We ran optB88-vdW on the Pd₅Se₂(001) surface (C2/c) (10.9 Å film) and found that its average DOS within approximately ±0.2 eV of the Fermi level is 0.475 states/eV per atom. We ran r2SCAN+SOC on LaYS₂ (R-3m) and found that its average DOS within approximately ±0.2 eV of the Fermi level is 0.494 states/eV per atom and its average v_F is 6.439 10⁵ m/s.